| Formula | Symmetry | System | Functional | Remark | Result | measured |
|---|---|---|---|---|---|---|
| Pb2Si3C5 | R3m, #160 | - | PET-OMAD-S (machine-learned potential) | without LO-TO splitting | highest zone-center phonon 851 cm⁻¹ | - |
| delta-tungsten mononitride | P-6m2, #187 | [1-100] axis strained uniaxially by +0.8% | PBE | - | lattice constant a 2.888 Å; lattice constant c 2.899 Å; density 15.77 g/cm³; mean distance to the nearest neighbour 2.204 Å; shortest distance from W to its first shell of neighbours 2.204 Å; longest distance from W to its first shell of neighbours 2.211 Å | unstrained WN (hexagonal, P-6m2): density 15940 kg/m³, or 15.94 g/cm³; unstrained WN (simple hexagonal, P-6m2): a = 2.893, c = 2.826 Å (298 K) |
| SrAg2Hg | Cmcm | +2.4% uniaxial strain along [001] | CHGNet 0.3.0 (machine-learned potential) | - | volume 25.3 Å³ per atom | - |
| MgZn2HgSe4 | Pmm2 | -0.5% biaxial strain in the (001) plane | MACE-MPA-0 (machine-learned potential) | - | energy relative to the unstrained cell 0.203 meV/atom; mean in-plane stress, positive in tension -0.250 GPa | - |
| LaYSc2O6 | R32 | - | MACE-MPA-0 (machine-learned potential) | without LO-TO splitting | highest zone-center phonon 664 cm⁻¹ | - |
| TaNb6N7 | R-3, #148 | - | PBEsol | - | formation energy -1.16 eV per atom | - |
| BST 50/50 (BaSrTi2O6) | I4mm, #107 | uniaxial [100] strain of +2%, laterally clamped | rigid-ion Morse (force field) | doubtful | energy relative to the unstrained cell 4.636 meV/atom; uniaxial stress, positive in tension 5.826 GPa | - |
| PbSi3CGe3 | R3m, #160 | 3 GPa | PBE | - | density of states within about 0.2 eV of the Fermi level 0.267 states/eV per atom | - |